Simulation summary

According to r2SCAN ΔSCF on HSE06 geometries, a Si atom (bonded to 1 O at 1.63 Å, 1 F at 1.77 Å and 2 Si at 2.32 Å; bonded to the added F; 1.1 Å into the Si from the interface) at a regular Si-Si bond with added F (charge +1; 0.2 Å into the amorphous SiO2 from the interface) in a stack of SiO2 on Si(001) (remark: atoms' shifts narrowly missed their lab check; one small model of the interface; the frozen core made Si's shifts 12% too large in test molecules) has a Si 2p core-level shift relative to the mean binding energy inside defect-free Si of 2.91 eV. At the rev-vdW-DF2 level, SiH2Cl adsorbed on Si-terminated IrSi(011) (axes b < a < c) precovered with 4.4 PF3 per nm² (1.57 nm² cell) (remark: this method missed its lab check on clean surfaces) shows a reaction energy to form it from the gases SiH4, HCl and H2 of -1.42 eV and a ΔΔE_ads vs. clean surface (positive = weaker binding) of 1.01 eV. According to rev-vdW-DF2, a single Si adatom on monolayer WS2 (remark: the same calculation in r2SCAN+rVV10 missed its lab check on barriers; assumes that the spin changes freely along the path) has an E_a for hopping along the fast-diffusion direction of 0.292 eV. According to HSE06-D3(BJ)//r2SCAN+rVV10 with a ωB97M-V cluster correction, the reaction O-H* + AlMe2(OiPr) → O-AlMe(OiPr)* + CH4 (first ligand exchange) on OH-functionalized Si(100)-(2×1) with one OH/H pair on each dimer, identically oriented throughout the row (1.18 nm² cell) (remark: not checked against measurements) has a reactant E_ad (negative for exothermic adsorption) of -1.74 eV, an energy of the separated products relative to the separated reactants of -2.17 eV, an energy of the adsorbed products relative to the separated reactants, prior to desorption of -2.39 eV and an energy cost of releasing the product molecule from the surface into the gas phase of 0.21 eV. At the r2SCAN+rVV10 level, non-centrosymmetric orthorhombic Pca21 ZrO2 co-substituted with N on 1.56% of the anion positions and H on 1.56% of the anion positions (stress-free, Zr32O62NH cell, uniform polarization reversal with oxygen crossing the cation planes, through Pbcm) (remark: not checked against measurements) shows a ΔE_sw (switching barrier) of 128.3 meV per formula unit, an energy of the switched state relative to the initial state, with the dopant sites unchanged of 4.5 meV per formula unit and a spontaneous polarisation along c, taken as half the switched charge of 66.2 μC cm⁻². At the optB88-vdW//rev-vdW-DF2 level, RhH(CO)4(ads) → Rh(CO)4(ads) + H(ads) on Rh(111) at a H precoverage of 9.9 nm⁻² (1.01 nm² cell) (remark: the same calculation in rev-vdW-DF2 missed its lab check on clean surfaces' barriers; an adsorbed state may be short-lived; it may split as it lands) shows an activation energy from the adsorbed reactant of 0.02 eV. According to rev-vdW-DF2, the band of the antisymmetric Hf-O stretch of O bonded to two Hf and Mo (mixed with the skeletal bend at Mo bonded to Cl and five O; skeletal bend at Hf bonded to seven O; one mode per cell) at the reacting site before the step O-H* + O-MoO2Cl* → (O)2MoO2* + HCl (earlier: MoO2Cl2 binds at O-H and loses Cl as HCl) on hydroxylated monoclinic HfO2(001), with 7.6 bridging OH per nm² (1.1 nm² cell) (remark: not checked against measurements; less sure, as it couples to atoms that were held) has an I_IR per cell (E ⊥ surface) of 44 km/mol. At the HSE06 ΔSCF on r2SCAN+rVV10 geometries level, a C atom (bonded to 2 H, C and Ga; one of 2 alike) of intact adsorbed GaEt3 on clean β-Si3N4(0001) surface (coverage 0.67 per nm²) (remark: its lab check passed, but had no case like this; the surface is metastable, as it has a lower form; partly dissociated, with a bond stretched by over 18%; at best metastable, as a reacted form is lower) shows a C 1s core-level binding energy (CLBE, from the surface's pre-adsorption vacuum level, aligned to one measured peak) of 289.87 eV.